Simulation summary

r2SCAN-D4//ωB97X-D3(BJ) run on gas-phase dissociative electron attachment e⁻ + InMe2(NSi2H6) → InMe(NSi2H6)⁻ + CH3 (remark: not checked against measurements) finished: thermochemical threshold energy at 0 K = 0.33 eV